First-principles data

With LAK on r2SCAN geometries, we obtain for an O atom (bonded to 2 Ga and 1 Zn; 2.81 Å from the defect) at an O vacancy holding two H (charge +2; as one H on metal and a hydroxyl; the missing O was bonded to 1 Ga and 3 Zn; nearest metals Zn at 1.8 Å, Zn at 1.9 Å, Ga at 2.2 Å, Zn at 2.9 Å and Ga at 3.3 Å) in amorphous multicomponent oxide with In, Ga and Zn cations in a mole ratio of 1:3:2 (remark: such values missed their lab check; a learned potential made the glass) a quadrupole coupling C_Q of ¹⁷O of 5.30 MHz.

With LAK on r2SCAN geometries, we obtain for an O atom (bonded to 2 In, 1 Ga and 1 Zn at 1.85 to 2.58 Å) in amorphous multicomponent oxide with In, Ga and Zn cations in a mole ratio of 2:1:2 (defect-free, melt-quenched sample 6) (remark: such values missed their lab check; a learned potential made the glass) a quadrupole coupling C_Q of ¹⁷O of 3.44 MHz.

With LAK on r2SCAN geometries, we obtain for an O atom (bonded to 3 In at 2.10 to 2.19 Å) in amorphous InGaO_x (In/Ga = 2/1) (defect-free, melt-quenched sample 4) (remark: such values missed their lab check; a learned potential made the glass) a quadrupole coupling C_Q of ¹⁷O of 4.18 MHz.

Calculations on an O atom (bonded to 2 In and 1 Ga; 3.00 Å from the defect) at an O vacancy holding one H (charge +1; as H on metal; the missing O was bonded to 2 In and 2 Zn; nearest metals Zn at 1.9 Å, In at 2.0 Å, Zn at 2.3 Å, In at 2.4 Å and Ga at 3.4 Å) in amorphous InGaZnO₄ cooled from the melt at 3 K/ps with r²SCAN (remark: such values missed their lab check; a learned potential made the glass) yield a quadrupole coupling C_Q of ¹⁷O of 5.50 MHz and a field-gradient asymmetry η of 0.11.

Calculations on an O atom (of a hydroxyl; neighbours Zn at 2.06 Å (which has 5 O), Zn at 2.08 Å (4 O), Ga at 2.09 Å (5 O); H at 0.974 Å; 0.97 Å from the defect) at interstitial H (charge -1; as a hydroxyl; nearest metals Zn at 2.5 Å, Ga at 2.6 Å, Ga at 2.6 Å, Zn at 2.7 Å and Zn at 2.9 Å) in amorphous GaZnO_x (Ga/Zn = 1/1) with r²SCAN (remark: such values missed their lab check; a learned potential made the glass; metals trap two of the electrons) yield a quadrupole coupling C_Q of ¹⁷O of -5.79 MHz and a field-gradient asymmetry η of 0.57.

Calculations on an O atom (bonded to 1 In and 2 Ga; 3.23 Å from the defect) (the lower in coupling of 2 such) at an O vacancy (charge 0; the missing O was bonded to 3 Ga; nearest metals Ga at 1.5 Å, Ga at 1.6 Å, Ga at 2.6 Å, In at 3.1 Å and Ga at 3.4 Å) in amorphous InGaO_x (In/Ga = 1/2) with LAK on r2SCAN geometries (remark: such values missed their lab check; a learned potential made the glass) yield a quadrupole coupling C_Q of ¹⁷O of 4.12 MHz.

Calculations on an O atom (bonded to 3 Ga; 2.64 Å from the defect) at an O vacancy holding one H (charge +1; as H on metal; the missing O was bonded to 1 In and 2 Ga; nearest metals Ga at 1.6 Å, In at 2.1 Å, Ga at 2.1 Å, In at 3.5 Å and Ga at 3.7 Å) in amorphous InGaO_x (In/Ga = 1/1) with LAK on r2SCAN geometries (remark: such values missed their lab check; a learned potential made the glass; the sign means little, as η is near 1) yield a quadrupole coupling C_Q of ¹⁷O of -4.69 MHz.

Calculations on an O atom (neighbours Zn at 1.91 Å (which has 4 O), Zn at 1.93 Å (4 O), In at 2.11 Å (4 O); 2.7 Å from the defect) at interstitial H (charge -1; as H on metal; nearest metals Zn at 1.7 Å, In at 1.9 Å, Zn at 2.2 Å, Zn at 3.3 Å and In at 3.5 Å) in amorphous In-Ga-Zn oxide (In:Ga:Zn = 5:1:6) with r²SCAN (remark: such values missed their lab check; a learned potential made the glass; usually not the lowest form at this charge) yield a quadrupole coupling C_Q of ¹⁷O of 4.37 MHz and a field-gradient asymmetry η of 0.35.

Calculations on an O atom (bonded to 3 Ga at 1.85 to 2.02 Å) in amorphous Ga-Zn oxide (Ga:Zn = 5:1) (defect-free, quenched sample 7) with LAK on r2SCAN geometries (remark: such values missed their lab check; a learned potential made the glass) yield a quadrupole coupling C_Q of ¹⁷O of 6.25 MHz.

With r²SCAN, we obtain for an O atom (neighbours Zn at 1.97 Å (which has 4 O), Zn at 1.97 Å (4 O), Ga at 2.00 Å (5 O), Zn at 2.08 Å (4 O); 2.56 Å from the defect) at an O vacancy (charge +2; the missing O was bonded to 4 Zn; nearest metals Zn at 1.9 Å, Zn at 2.2 Å, Zn at 2.4 Å, Zn at 2.7 Å and Zn at 2.9 Å) in amorphous multicomponent oxide with In, Ga and Zn cations in a mole ratio of 1:1:2 (remark: such values missed their lab check; a learned potential made the glass) a quadrupole coupling C_Q of ¹⁷O of 3.42 MHz and a field-gradient asymmetry η of 0.36.

Calculations on an O atom (bonded to 2 In and 1 Zn at 1.89 to 2.10 Å) in amorphous multicomponent oxide with In, Ga and Zn cations in a mole ratio of 2:1:3 (defect-free, melt-quenched sample 7) with r2SCAN with semicore states (remark: such values missed their lab check; a learned potential made the glass) yield a quadrupole coupling C_Q of ¹⁷O of 4.52 MHz.

Calculations on an O atom (bonded to 1 In, 1 Ga and 2 Zn; to 1 In, 1 Ga and 1 Zn without the defect; 3.65 Å from the defect) at an O vacancy with one H 3.6 Å away (charge -1; as H on metal; the missing O was bonded to 4 Zn; the metals nearest to the vacant site are Zn at 1.6 Å, In at 1.6 Å, Zn at 1.9 Å, Zn at 3.3 Å and Zn at 3.5 Å) in amorphous multicomponent oxide with In, Ga and Zn cations in a mole ratio of 1:3:6 with HSE06 on r2SCAN geometries (remark: such values missed their lab check; a learned potential made the glass; metals trap two of the electrons, and in HSE06 such forms are almost never as stable as charge +1) yield a quadrupole coupling C_Q of ¹⁷O of 3.03 MHz.

With LAK on r2SCAN geometries, we obtain for an O atom (bonded to 2 In and 1 Ga; 2.82 Å from the defect) at an O vacancy holding one H (charge -1; as H on metal; the missing O was bonded to 3 Ga; nearest metals Ga at 1.7 Å, Ga at 1.7 Å, Ga at 1.7 Å, Ga at 3.5 Å and Ga at 3.7 Å) in amorphous In-Ga-Zn oxide (In:Ga:Zn = 1:4:1) (remark: such values missed their lab check; a learned potential made the glass; metals trap two of the electrons, and in HSE06 such forms are almost never as stable as charge +1) a quadrupole coupling C_Q of ¹⁷O of 4.82 MHz.

With r²SCAN, we obtain for an O atom (bonded to 2 Ga and 1 Zn; 2.96 Å from the defect) at an O vacancy holding two H (charge +2; as one H on metal and a hydroxyl; the missing O was bonded to 2 Ga and 1 Zn; nearest metals Ga at 1.7 Å, Zn at 2.0 Å, Ga at 2.9 Å, Zn at 3.0 Å and Ga at 3.3 Å) in amorphous GaZnO_x (Ga/Zn = 1/5) (remark: such values missed their lab check; a learned potential made the glass) a quadrupole coupling C_Q of ¹⁷O of 5.00 MHz and a field-gradient asymmetry η of 0.74.

With HSE06 on r2SCAN geometries, we obtain for an O atom (bonded to 2 In and 1 Zn; 3.10 Å from the defect) at an O vacancy (charge 0; the missing O was bonded to 1 In and 3 Zn; nearest metals Zn at 1.6 Å, Zn at 1.8 Å, Zn at 1.8 Å, In at 2.6 Å and Zn at 3.1 Å) in amorphous InZnO_x (In/Zn = 1/3) (remark: such values missed their lab check; a learned potential made the glass) a quadrupole coupling C_Q of ¹⁷O of 6.44 MHz.

Calculations on an O atom (neighbours In at 2.06 Å (which has 6 O), In at 2.13 Å (5 O), Zn at 2.14 Å (5 O), In at 2.37 Å (4 O); 3.51 Å from the defect) at an O vacancy holding one H (charge -1; as H on metal; the missing O was bonded to 2 In, 1 Ga and 1 Zn; nearest metals Ga at 1.6 Å, In at 2.1 Å, In at 2.2 Å, Zn at 2.9 Å and Zn at 3.0 Å) in amorphous multicomponent oxide with In, Ga and Zn cations in a mole ratio of 3:2:1 with r²SCAN (remark: such values missed their lab check; a learned potential made the glass; it may ionize in a larger cell; metals trap two of the electrons, and in HSE06 such forms are almost never as stable as charge +1) yield a quadrupole coupling C_Q of ¹⁷O of -2.89 MHz and a field-gradient asymmetry η of 0.34.

With r²SCAN, we obtain for an O atom (bonded to 3 Ga; 2.64 Å from the defect) at interstitial H (charge +1; as a hydroxyl; nearest metals Ga at 2.3 Å, Ga at 2.3 Å, Ga at 2.5 Å, Ga at 2.5 Å and Ga at 3.1 Å) in a-Ga₂O₃ (remark: such values missed their lab check; a learned potential made the glass) a quadrupole coupling C_Q of ¹⁷O of 5.84 MHz and a field-gradient asymmetry η of 0.39.

Calculations on an O atom (bonded to 2 In and 1 Zn; 3.29 Å from the defect) at an O vacancy with one H 3.9 Å away (charge +1; as H on metal; the missing O was bonded to 1 In and 3 Zn; the metals nearest to the vacant site are Zn at 2.0 Å, Zn at 2.1 Å, Zn at 2.4 Å, In at 2.5 Å and In at 3.0 Å) in amorphous multicomponent oxide with In, Ga and Zn cations in a mole ratio of 3:1:1 with r²SCAN (remark: such values missed their lab check; a learned potential made the glass) yield a quadrupole coupling C_Q of ¹⁷O of 3.37 MHz and a field-gradient asymmetry η of 0.56.

Calculations on an O atom (bonded to 1 In and 3 Zn; 3.98 Å from the defect) at an O vacancy holding one H (charge +1; as H on metal; the missing O was bonded to 2 In and 1 Zn; nearest metals Zn at 2.0 Å, In at 2.1 Å, In at 2.5 Å, Zn at 2.8 Å and Zn at 3.2 Å) in amorphous InZnO_x (In/Zn = 1/5) with r²SCAN (remark: such values missed their lab check; a learned potential made the glass) yield a quadrupole coupling C_Q of ¹⁷O of -3.63 MHz and a field-gradient asymmetry η of 0.47.

With r²SCAN, we obtain for an O atom (bonded to 1 In and 2 Ga; 3.34 Å from the defect) at interstitial H (charge +1; as a hydroxyl; nearest metals Ga at 2.3 Å, In at 2.6 Å, Ga at 2.7 Å, In at 2.9 Å and In at 2.9 Å) in amorphous InGaO_x (In/Ga = 1/5) (remark: such values missed their lab check; a learned potential made the glass) a quadrupole coupling C_Q of ¹⁷O of 5.94 MHz and a field-gradient asymmetry η of 0.33.

With LAK on r2SCAN geometries, we obtain for an O atom (bonded to 2 Ga and 1 Zn; to 2 Ga and 2 Zn without the defect; 2.88 Å from the defect) at an O vacancy holding one H (charge -1; as H on metal; the missing O was bonded to 2 Ga and 1 Zn; nearest metals Ga at 1.4 Å, Zn at 1.8 Å, Ga at 2.2 Å, Ga at 3.1 Å and Ga at 3.2 Å) in amorphous GaZnO_x (Ga/Zn = 2/1) (remark: such values missed their lab check; a learned potential made the glass; metals trap two of the electrons) a quadrupole coupling C_Q of ¹⁷O of -4.83 MHz.

With LAK on r2SCAN geometries, we obtain for an O atom (bonded to 2 In and 1 Ga; 3.63 Å from the defect) at an O vacancy holding two H (charge 0; as two H on metals; the missing O was bonded to 3 In and 1 Ga; nearest metals Ga at 2.1 Å, In at 2.2 Å, In at 2.2 Å, In at 2.3 Å and In at 3.6 Å) in amorphous InGaO_x (In/Ga = 3/1) (remark: such values missed their lab check; a learned potential made the glass) a quadrupole coupling C_Q of ¹⁷O of 4.06 MHz.

With LAK on r2SCAN geometries, we obtain for an O atom (bonded to 1 In, 2 Ga and 1 Zn at 1.87 to 2.31 Å) in amorphous multicomponent oxide with In, Ga and Zn cations in a mole ratio of 2:3:1 (defect-free, melt-quenched sample 5) (remark: such values missed their lab check; a learned potential made the glass) a quadrupole coupling C_Q of ¹⁷O of 2.75 MHz.

With r²SCAN, we obtain for an O atom (bonded to 4 Zn; 3.83 Å from the defect) at interstitial H (charge -1; as H on metal; nearest metals Zn at 1.6 Å, Zn at 1.6 Å, Ga at 3.0 Å, Zn at 3.5 Å and Zn at 3.6 Å) in amorphous Ga-Zn oxide (Ga:Zn = 1:2) (remark: such values missed their lab check; a learned potential made the glass; usually not the lowest form at this charge; includes a lasting rearrangement of the glass) a quadrupole coupling C_Q of ¹⁷O of 1.05 MHz and a field-gradient asymmetry η of 0.88.

With HSE06 on r2SCAN geometries, we obtain for an O atom (bonded to 2 In and 2 Zn; 3.63 Å from the defect) at an O vacancy holding two H (charge +2; as one H on metal and a hydroxyl; the missing O was bonded to 4 In; nearest metals In at 1.9 Å, In at 2.4 Å, In at 2.5 Å, In at 2.9 Å and Zn at 3.5 Å) in amorphous InZnO_x (In/Zn = 2/1) (remark: such values missed their lab check; a learned potential made the glass) a quadrupole coupling C_Q of ¹⁷O of -1.48 MHz.

With r²SCAN, we obtain for an O atom (bonded to 4 In; 2.95 Å from the defect) at an O vacancy (charge 0; the missing O was bonded to 3 In; nearest metals In at 1.8 Å, In at 1.9 Å, In at 2.2 Å, Zn at 3.4 Å and Zn at 3.5 Å) in amorphous In-Zn oxide (In:Zn = 5:1) (remark: such values missed their lab check; a learned potential made the glass; it may ionize in a larger cell; includes a lasting rearrangement of the glass) a quadrupole coupling C_Q of ¹⁷O of -2.87 MHz and a field-gradient asymmetry η of 0.71.

Calculations on an O atom (bonded to 4 Zn; to 5 Zn without the defect; 2.51 Å from the defect) at an O vacancy with one H 2.9 Å away (charge -1; as H on metal; the missing O was bonded to 4 Zn; the metals nearest to the vacant site are Zn at 1.5 Å, Zn at 1.6 Å, Zn at 1.8 Å, Zn at 2.3 Å and Zn at 3.2 Å) in amorphous InZnO_x (In/Zn = 1/2) with HSE06 on r2SCAN geometries (remark: such values missed their lab check; a learned potential made the glass; it may ionize in a larger cell; metals trap two of the electrons, and in HSE06 such forms are almost never as stable as charge +1; the sign means little, as η is near 1) yield a quadrupole coupling C_Q of ¹⁷O of 2.73 MHz.

With LAK on r2SCAN geometries, we obtain for an O atom (bonded to 1 In and 2 Ga at 1.84 to 2.27 Å) in amorphous multicomponent oxide with In, Ga and Zn cations in a mole ratio of 1:2:1 (defect-free, melt-quenched sample 5) (remark: such values missed their lab check; a learned potential made the glass) a quadrupole coupling C_Q of ¹⁷O of -3.50 MHz.

Calculations on an O atom (bonded to 4 In; 3.17 Å from the defect) at an O vacancy (charge 0; the missing O was bonded to 4 In; nearest metals In at 2.0 Å, In at 2.1 Å, In at 2.5 Å, In at 2.7 Å and Ga at 3.4 Å) in amorphous multicomponent oxide with In, Ga and Zn cations in a mole ratio of 4:1:1 with LAK on r2SCAN geometries (remark: such values missed their lab check; a learned potential made the glass) yield a quadrupole coupling C_Q of ¹⁷O of 2.66 MHz.